Formula & Symmetry & Case & Method & Remark & Surface energy [J/m2] \\
\hline
Co1 Ir8 & I4/mmm, tetragonal & (100) surface plane, d_slab = 12.1 Å & r2SCAN & doubtful & 2.96 \\